| crystal | case | method | remark | molecular adsorption energy (negative if bound) [eV] |
|---|---|---|---|---|
| amorphous SiO2 film surface with an areal OH density of 4.1/nm² | tricarbonyl(1,3-cyclohexadiene)ruthenium adsorbed on a full inhibitor layer of acetic acid (bound by AcOH + OH* → C2H3O2* + H2O; 3.4 per nm²), 1.45 nm² cell | HSE06-D3(BJ)//r²SCAN+rVV10 | not checked against measurements; one patch of a glass that a learned potential made; the slab has a lower form | -0.75 |